Compound & Symmetry & System & Theory & Lattice thermal conductivity κ$_L$ of an individual 100 nm crystallite along the a axis [W/m-K] & Lattice thermal conductivity along the b axis within a single 100 nm grain [W/m-K] & Lattice thermal conductivity κ$_L$ of an individual 100 nm crystallite along the c axis [W/m-K] \\
\hline
O$_6$RuY$_3$ & No. 148 & at 600 K & r²SCAN & 3.2 & 3.2 & 2.3 \\